Calculated properties

Crystal & System & Method & Remark & Workfunction [eV] \\
\hline
Sb1 Sc1 Se2 Te1 & 2D sheet, parallel bilayer, Te-on-Sb stacking & PBE+D3(BJ) & doubtful & 3.8 \\